Computed values

| formula | space group | case | method | remark | formation energy from the elements [eV per atom] |
|---|---|---|---|---|---|
| CaGe<sub>2</sub>PdPt | I-4m2 | - | DFT-PBEsol | - | -0.76 |
| CoFePdPt | Pmmm | - | rMS-RPBEl | doubtful: it includes the strain energy of another functional's geometry | -0.21 |
| Sb<sub>5</sub>Se<sub>4</sub> | I4/m | - | DFT-PBEsol | - | 0.03 |
| Mo2ZrTiSi4 | Pm | - | DFT-r2SCAN | - | -0.49 |
| In3SiCP2N | Pm | - | DFT-r2SCAN | - | 0.03 |
| Be<sub>8</sub>Ta<sub>3</sub>Ti | Fmmm | - | DFT-PBEsol | - | -0.18 |
| Li<sub>3</sub>NiO<sub>2</sub> | P4<sub>2</sub>/mnm | - | DFT-PBEsol | - | -1.34 |
| ScZnIn2 | P4/mmm | - | DFT-r2SCAN | - | -0.39 |
| ordered Ag<sub>2</sub>Ga<sub>2.5</sub>Al<sub>0.5</sub> | P4/mmm | - | DFT-PBEsol | - | 0.00 |
| In<sub>2</sub>NTi<sub>6</sub> | P-3m1 | - | RPA@r2SCAN | - | -0.59 |
| Ba<sub>3</sub>La<sub>3</sub>O<sub>9</sub>Y | R3 | - | SevenNet-l3i5 (machine-learned potential) | - | -3.08 |
| K<sub>2</sub>O<sub>4</sub>Te | I4/mmm | - | RPA@r2SCAN | doubtful: it includes the strain energy of another functional's geometry | -1.58 |
| As<sub>3</sub>Ba<sub>2</sub>Cu<sub>3</sub>Sr | R32 | ordered R32 structure with 42% unlike-atom pairs | TM | doubtful: it includes the strain energy of another functional's geometry | -0.76 |
| Cu<sub>4</sub>IrNi<sub>3</sub> | Cmm2 | - | DFT (LDA) | doubtful: it includes the strain energy of another functional's geometry | 0.10 |
| As<sub>4</sub>BGaIn<sub>2</sub> | I-42m | - | DFT-PBEsol | - | -0.05 |
| Hf4TiW | Amm2 | - | WC | doubtful: it includes the strain energy of another functional's geometry | 0.10 |
| Sr2As2O2Se3 | C2/m | - | DFT-PBEsol | - | -1.48 |
| F<sub>6</sub>Fr<sub>2</sub>Ni | Fm-3m | - | BEEF-vdW | doubtful: it includes the strain energy of another functional's geometry | -2.27 |
| AlMg<sub>2</sub>Y | Fm-3m | - | PET-OMAD-S (machine-learned potential) | - | -0.05 |
| Co<sub>6</sub>IrPt | P-6m2 | - | DFT-HSE06 | doubtful: it includes the strain energy of another functional's geometry | -0.11 |
| CuRh | I4<sub>1</sub>/amd | - | DFT-PBEsol | - | 0.09 |
| Li<sub>5</sub>MnPt<sub>6</sub> | Immm | - | r2SCAN+rVV10 | not the ground state; doubtful: it includes the strain energy of another functional's geometry | -0.54 |
| F<sub>6</sub>GeZn | P-31c | - | AM05 | doubtful: it includes the strain energy of another functional's geometry | -2.30 |
| OSb<sub>3</sub>Te<sub>3</sub> | P6<sub>3</sub>/m | - | MS2 | doubtful: it includes the strain energy of another functional's geometry | -0.29 |